DFT results

- m-phase ZrO2 (P21/c) containing barium at 3.12% and tantalum at 6.25% of all cations, zero pressure, one Zr29Ta2BaO64 SQS: r2SCAN+rVV10 (remark: not checked against measurements) total energy difference with respect to the polar Pca2_1 polymorph -27.2 meV per formula unit
- centrosymmetric tetragonal P42/nmc HfO2 with Se on 3.12% of the anion positions, no applied stress or strain, modeled with a Hf32O62Se2 cell: LDA (remark: the same calculation in r2SCAN+rVV10 missed its lab check; the tetragonal cell is distorted, and is tetragonal only on average) total energy difference with respect to the polar Pca2_1 polymorph 44.2 meV per formula unit
- m-phase ZrO2 (P21/c) containing magnesium at 3.12% and tantalum at 6.25% of all cations, zero pressure, one Zr29Ta2MgO64 SQS: r2SCAN (remark: not checked against measurements) total energy difference with respect to the polar Pca2_1 polymorph -49.2 meV per formula unit
- tetragonal (P42/nmc) ZrO2 co-doped with 3.12 at.% Ba and 6.25 at.% Nb (cation basis), zero pressure, one Zr29Nb2BaO64 SQS: r2SCAN (remark: the same calculation in r2SCAN+rVV10 missed its lab check) total energy difference with respect to the polar Pca2_1 polymorph 16.5 meV per formula unit
- antipolar orthorhombic (Pbca) HfO2 co-doped with 3.12 cat.% Sc and 3.12 cat.% P, zero pressure, one Hf30ScPO64 SQS: r2SCAN+rVV10 (remark: not checked against measurements) total energy difference with respect to the polar Pca2_1 polymorph -5.3 meV per formula unit
- Pbca-type antipolar HfO2 with a cation-site La fraction of 6.25% and a compensating O-site vacancy fraction of 1.56%, dopants filled successively into adjacent cation planes normal to the polar-phase b axis, no applied stress or strain, modeled with a Hf30La2O63 cell: r2SCAN+rVV10 (remark: not checked against measurements) total energy difference with respect to the polar Pca2_1 polymorph -17.9 meV per formula unit
- monoclinic (P21/c) ZrO2 with La on 6.25% of the cation sites, compensating vacancies on 1.56% of the O sites and uncompensated vacancies on 3.12% of the O sites, stress-free, one quasi-random Zr30La2O61 cell: PBEsol (remark: not checked against measurements) total energy difference with respect to the polar Pca2_1 polymorph -22.1 meV per formula unit
- antipolar orthorhombic (Pbca) HfO2 with Ca on 6.25% of the cation sites and Ta on 12.5% of the cation sites, stress-free, one quasi-random Hf26Ta4Ca2O64 cell: LDA (remark: not checked against measurements) total energy difference with respect to the polar Pca2_1 polymorph -15.8 meV per formula unit
- antipolar orthorhombic (Pbca) Hf0.5Zr0.5O2 co-doped with 6.25 cat.% Ba and 12.5 cat.% Nb, zero pressure, one Hf13Zr13Nb4Ba2O64 SQS: r2SCAN+rVV10 (remark: not checked against measurements) total energy difference with respect to the polar Pca2_1 polymorph -20.3 meV per formula unit
- m-phase HfO2 (P21/c) containing aluminum at 6.25% and molybdenum at 3.12% of all cations, zero pressure, one Hf29Al2MoO64 SQS: LDA (remark: not checked against measurements) total energy difference with respect to the polar Pca2_1 polymorph -45.6 meV per formula unit
- antipolar orthorhombic (Pbca) Hf0.75Zr0.25O2 with Sr on 3.12% of the cation sites and compensating vacancies on 1.56% of the O sites, stress-free, one quasi-random Hf23Zr8SrO63 cell: HSE06 on r2SCAN+rVV10 geometries (remark: not checked against measurements) total energy difference with respect to the polar Pca2_1 polymorph -13.5 meV per formula unit
- Mg-doped tetragonal (P42/nmc) Hf0.25Zr0.75O2 with Mg on 3.12% of cation sites and compensating vacancies on 1.56% of O sites, zero pressure, one Zr24Hf7MgO63 SQS: r2SCAN+rVV10 (remark: this method missed its lab check) total energy difference with respect to the polar Pca2_1 polymorph 26.2 meV per formula unit
- silicon-doped monoclinic Hf0.5Zr0.5O2, S.G. P21/c, 6.25% cation-site doping, 1.56% of O sites vacant and uncompensated, zero pressure, one Hf15Zr15Si2O63 SQS: r2SCAN (remark: not checked against measurements) total energy difference with respect to the polar Pca2_1 polymorph -49.3 meV per formula unit
- antipolar orthorhombic (Pbca) Hf0.5Zr0.5O2 with N on 3.12% of the anion sites and F on 3.12% of the anion sites, zero pressure, one Hf16Zr16O60N2F2 SQS: r2SCAN (remark: not checked against measurements) total energy difference with respect to the polar Pca2_1 polymorph -12.2 meV per formula unit
- Sc-Mo co-doped Pbcn Hf0.5Zr0.5O2 (12.5 cat.% Sc, 6.25 cat.% Mo), zero pressure, one Hf13Zr13Sc4Mo2O64 SQS: HSE06 on r2SCAN+rVV10 geometries (remark: not checked against measurements) total energy difference with respect to the polar Pca2_1 polymorph -14.1 meV per formula unit
- monoclinic (P21/c) Hf0.25Zr0.75O2 with Ti on 6.25% of the cation sites, stress-free, one quasi-random Zr23Hf7Ti2O64 cell: LDA (remark: not checked against measurements) total energy difference with respect to the polar Pca2_1 polymorph -45.2 meV per formula unit
- antipolar orthorhombic (Pbca) HfO2 with La on 6.25% of cation sites, compensating vacancies on 1.56% and uncompensated vacancies on 3.12% of O sites, zero pressure, one Hf30La2O61 SQS: r2SCAN+rVV10 (remark: not checked against measurements) total energy difference with respect to the polar Pca2_1 polymorph -16.3 meV per formula unit
- non-polar orthorhombic (Pbcn) Hf0.5Zr0.5O2 with Se on 3.12% of the anion sites, zero pressure, one Hf16Zr16O62Se2 SQS: PBEsol (remark: not checked against measurements) total energy difference with respect to the polar Pca2_1 polymorph 39.6 meV per formula unit